compound; case; method; remark; result
clean Mo(110) surface; bis(diethylamino)silane adsorbed, A = 1.12 nm² per cell; transition-state theory on rev-vdW-DF2//r2SCAN+rVV10; "this method missed its lab check on desorption; crowded by its periodic images"; "Arrhenius activation energy of molecular desorption (250 °C) 3.23 eV; log10 of the rate constant of molecular desorption in s⁻¹ (150 °C) -18.0; log10 of the rate constant of molecular desorption in s⁻¹ (250 °C) -10.6; log10 of the rate constant of molecular desorption in s⁻¹ (350 °C) -5.6; log10 of the rate constant of molecular desorption in s⁻¹ (450 °C) -2.0"
amorphous Al₂O₃ surface bearing 7.2 OH groups per nm²; tricarbonyl(cycloheptatriene)molybdenum adsorbed, A = 1.11 nm² per cell; transition-state theory on r2SCAN+rVV10; "not checked against measurements; one patch of a glass that a learned potential made; the slab has a lower form"; "Arrhenius activation energy of molecular desorption (250 °C) 1.06 eV; log10 of the prefactor of molecular desorption in s⁻¹ (250 °C) 18.9; log10 of the rate constant of molecular desorption in s⁻¹ (150 °C) 6.3; log10 of the rate constant of molecular desorption in s⁻¹ (250 °C) 8.7; log10 of the rate constant of molecular desorption in s⁻¹ (350 °C) 10.3; log10 of the rate constant of molecular desorption in s⁻¹ (450 °C) 11.5"
amorphous Si₃N₄ with 4.3×10¹⁴ cm⁻² NH₂ and 4.3×10¹⁴ cm⁻² NH; HfCl4 adsorbed, A = 1.16 nm² per cell; transition-state theory on ωB97M-V//r2SCAN+rVV10; "not checked against measurements; one patch of a glass that a learned potential made; the slab has a lower form"; "Arrhenius activation energy of molecular desorption (250 °C) 2.18 eV; log10 of the rate constant of molecular desorption in s⁻¹ (150 °C) -8.2; log10 of the rate constant of molecular desorption in s⁻¹ (250 °C) -3.2; log10 of the rate constant of molecular desorption in s⁻¹ (350 °C) 0.1; log10 of the rate constant of molecular desorption in s⁻¹ (450 °C) 2.5"
wz-CoO(0001) with 5.7 bridging OH nm⁻², as a model of the native oxide on cobalt; "MoCl5 adsorbed on a full inhibitor layer of acetylacetone (enol) (bound by Hacac + OH* → C5H7O2* + H2O; 2.8 per nm²), less one molecule per cell,, A = 1.40 nm² per cell"; transition-state theory on optB88-vdW//r2SCAN+rVV10; "not checked against measurements; a surface atom is drawn up, over an unknown barrier; its electronic state is in doubt; this method nearly closes the oxide's gap; with estimated vibrations"; "Arrhenius activation energy of molecular desorption (400 °C) 4.29 eV; log10 of the rate constant of molecular desorption in s⁻¹ (250 °C) -23.7; log10 of the rate constant of molecular desorption in s⁻¹ (400 °C) -14.4; log10 of the rate constant of molecular desorption in s⁻¹ (550 °C) -8.6"
a-SiO₂ surface terminated by 4.1 Si-CH₃ nm⁻²; aniline adsorbed, A = 1.45 nm² per cell; transition-state theory on HSE06-D3(BJ)//r2SCAN+rVV10; "not checked against measurements; one patch of a glass that a learned potential made; the slab may have a lower form"; "Arrhenius activation energy of molecular desorption (250 °C) 0.81 eV; log10 of the rate constant of molecular desorption in s⁻¹ (150 °C) 7.2; log10 of the rate constant of molecular desorption in s⁻¹ (250 °C) 9.1; log10 of the rate constant of molecular desorption in s⁻¹ (350 °C) 10.3; log10 of the rate constant of molecular desorption in s⁻¹ (450 °C) 11.2"
clean Cu(111) surface; "tetrakis(ethylmethylamido)hafnium adsorbed on a full inhibitor layer of acetylacetone (enol) (bound by Hacac → C5H7O2* + ½ H2; 2.7 per nm²), less one molecule per cell,, A = 1.48 nm² per cell"; transition-state theory on r2SCAN+rVV10; "not checked against measurements; with estimated vibrations"; "Arrhenius activation energy of molecular desorption (250 °C) 1.06 eV; log10 of the prefactor of molecular desorption in s⁻¹ (250 °C) 20.4; log10 of the rate constant of molecular desorption in s⁻¹ (150 °C) 7.8; log10 of the rate constant of molecular desorption in s⁻¹ (250 °C) 10.2; log10 of the rate constant of molecular desorption in s⁻¹ (350 °C) 11.9"
amorphous HfO₂ surface bearing 6.7 OH groups per nm²; "HfI4 adsorbed on a full inhibitor layer of butanethiol (bound by BuSH + OH* → C4H9S* + H2O; 3.3 per nm²), less one molecule per cell,, A = 1.19 nm² per cell"; transition-state theory on ωB97M-V//r2SCAN+rVV10; "not checked against measurements; one patch of a glass that a learned potential made; with estimated vibrations"; "Arrhenius activation energy of molecular desorption (250 °C) 1.89 eV; log10 of the rate constant of molecular desorption in s⁻¹ (150 °C) -3.7; log10 of the rate constant of molecular desorption in s⁻¹ (250 °C) 0.7; log10 of the rate constant of molecular desorption in s⁻¹ (350 °C) 3.6"
clean W(110) surface; chlorotrimethylsilane adsorbed, A = 1.13 nm² per cell; transition-state theory on optB88-vdW//r2SCAN+rVV10; not checked against measurements; "Arrhenius activation energy of molecular desorption (250 °C) 0.64 eV; log10 of the rate constant of molecular desorption in s⁻¹ (150 °C) 8.3; log10 of the rate constant of molecular desorption in s⁻¹ (250 °C) 9.8; log10 of the rate constant of molecular desorption in s⁻¹ (350 °C) 10.7; log10 of the rate constant of molecular desorption in s⁻¹ (450 °C) 11.4"
TiN(111), with a full layer of O in the places of the next N, and H on one O in three; MoF6 adsorbed, 0.93 nm² cell; transition-state theory on optB88-vdW//r2SCAN+rVV10; "not checked against measurements; includes a rearrangement of the surface"; "Arrhenius activation energy of molecular desorption (250 °C) 1.76 eV; log10 of the rate constant of molecular desorption in s⁻¹ (150 °C) -4.6; log10 of the rate constant of molecular desorption in s⁻¹ (250 °C) -0.5; log10 of the rate constant of molecular desorption in s⁻¹ (350 °C) 2.2; log10 of the rate constant of molecular desorption in s⁻¹ (450 °C) 4.1"
clean Ru(0001) surface; tris(dimethylamino)silane adsorbed, A = 1.01 nm² per cell; transition-state theory on rev-vdW-DF2//r2SCAN+rVV10; this method missed its lab check on desorption; "Arrhenius activation energy of molecular desorption (250 °C) 1.56 eV; log10 of the rate constant of molecular desorption in s⁻¹ (150 °C) 3.0; log10 of the rate constant of molecular desorption in s⁻¹ (250 °C) 6.6; log10 of the rate constant of molecular desorption in s⁻¹ (350 °C) 9.0; log10 of the rate constant of molecular desorption in s⁻¹ (450 °C) 10.7"
hydroxylated m-ZrO₂(1̄11) with 4.5 bridging OH/nm²; "MoO2Cl2 adsorbed on a full inhibitor layer of trimethoxy(propyl)silane (bound by Si(nPr)(OMe)3 + H* → SiC5H13O2* + CH4O; 2.3 per nm²), less one molecule per cell,, A = 1.33 nm² per cell"; transition-state theory on rev-vdW-DF2//r2SCAN+rVV10; "not checked against measurements; with estimated vibrations"; "Arrhenius activation energy of molecular desorption (400 °C) 2.01 eV; log10 of the rate constant of molecular desorption in s⁻¹ (250 °C) -0.7; log10 of the rate constant of molecular desorption in s⁻¹ (400 °C) 3.6; log10 of the rate constant of molecular desorption in s⁻¹ (550 °C) 6.4"